Computed values

Formula & Space group & System & Method & Remark & IP [eV] \\
\hline
monoclinic ClCuSe2 & P2_1/c, monoclinic & atomically thin sheet, 3 layers & r2SCAN+D3(BJ) & - & 5.70 \\
KAg3Te2 & C2/m & (110) surface, 4.3 Å film & HSE06 & - & 4.95 \\
monoclinic CN2Na2 & C2/m, monoclinic & (100) facet, 11.8 Å film & r2SCAN & - & 4.23 \\
Br6Mn2Pb & - & chlorine replacing bromine (Cl_Br) (next to 3 Mn) in a sheet, 1 in 18 & HSE06 & - & 7.52 \\
Bi2S2Te & R3m & sheet, 2 layers & sX-LDA & doubtful & 6.74 \\
orthorhombic BaF4Mn & Cmc2_1, orthorhombic & (010) facet, 7.5 Å film & HSEsol & not the ground state & 6.01 \\
orthorhombic MgNb2S4 & Pnnm, orthorhombic & (001) facet, 8.4 Å film & TASK & - & 4.06 \\
tetragonal AgKSe & P4/nmm, tetragonal & (100) facet, 4.4 Å film & HSEsol & - & 3.06 \\
monoclinic AsGa3P2 & C2/m, monoclinic & (100) facet, 11.8 Å film & HSE06 & - & 5.00 \\
O4PtSn & - & neutral tin vacancy defect (Vac_Sn) in a sheet, 36-atom cell & r2SCAN+D3(BJ)-ATM & - & 7.69 \\
VAlO3 & P21/m & (100) surface, 14.7 Å film & HSE06 & not the ground state & 6.17 \\
SrCaHgAs2 & Cmc21 & (110) surface, 12.7 Å film & WC & - & 3.16 \\
Ge3Se2Te & P21/m & (010) surface, 6.1 Å film & r2SCAN & - & 4.82 \\
Rb2CdO2 & Pbcn & (001) surface, 6.3 Å film & r2SCAN & - & 2.15 \\
tetragonal CuOSeY & P4/nmm, tetragonal & (100) facet, 9.6 Å film & r2SCAN & - & 3.71 \\
orthorhombic Pb4SnTe5 & Immm, orthorhombic & (100) facet, 6.8 Å film & HSE06 & - & 4.41 \\
tetragonal CaFSe2Y & P4/nmm, tetragonal & (100) facet, 7.9 Å film & r2SCAN & - & 5.11 \\
trigonal O6PoPtSr & P312, trigonal & (11-20) facet, 8.1 Å film & r2SCAN & doubtful: the cell isn't fully relaxed & 5.96 \\
tetragonal ClMoO5PRb & P4/nmm, tetragonal & (100) facet, 12.9 Å film & SOGGA & - & 4.95 \\
monoclinic Hf2Mg3N6Ti & C2/m, monoclinic & (100) facet, 13.2 Å film & PBEsol & - & 4.01 \\
tetragonal Ga2PoSe4 & I4/m, tetragonal & (100) facet, 11.3 Å film & r2SCAN & - & 5.84 \\
tetragonal CdSn3Te4 & P4/mmm, tetragonal & (110) facet, 6.2 Å film & HSE06 & - & 4.36 \\
hexagonal AlHPRb & P6_3mc, hexagonal & (11-20) facet, 7.9 Å film & r2SCAN & - & 3.68 \\
K2NaGaAs2 & - & (010) film, about 7 Å thick, with Cs for the outermost K & PBEsol+D3(BJ) & - & 1.69 \\